Calculated properties

Formula; Space group; Functional; Remark; Energy of formation [eV per atom]
cubic ScCdPd4; F-43m, no. 216; MACE-MPA-0 (machine-learned potential); -; -0.51
cubic KAgGeCl6; F-43m, no. 216; PBEsol; -; -0.95
Hg4ZnSe2Te3; Imm2; LDA; -; -0.22
Ti2TaGe3; P2/m; LDA; doubtful: it includes the strain energy of another functional's geometry; -0.34
orthorhombic Nb2WSi6; C222, no. 21; r²SCAN+SOC; -; -0.43
rhombohedral zinc germanium nitride; R-3m, no. 166; PET-OMAD-S+D3(BJ) (machine-learned potential); -; -0.06
orthorhombic ScNi4Ga; Cmmm, no. 65; MACE-MPA-0 (machine-learned potential); -; -0.44
orthorhombic Lu2Pt2Al; Immm, no. 71; PBEsol; -; -1.13
ZrSn2Se6; C2/m; HSE06+D3(BJ); -; -0.77
tetragonal dimanganese arsenide; P4/nmm, no. 129; LDA; doubtful: it includes the strain energy of another functional's geometry; 0.27
Ca3SeC3; P-6m2; PET-MAD-S 1.6+D3(BJ) (machine-learned potential); -; -0.85
monoclinic RbKAuAs; P21/m, no. 11; PBEsol; -; -0.47
Al4Ge; I4/m; PBEsol; -; 0.05
orthorhombic HfV2S4; Imma, no. 74; r2SCAN; doubtful: it includes the strain energy of another functional's geometry; -1.37
tetragonal NaTlS; P4/nmm, no. 129; vdW-DF2; -; -0.88
trigonal GePb2C2Sn; P3m1, no. 156; PBEsol; -; 0.98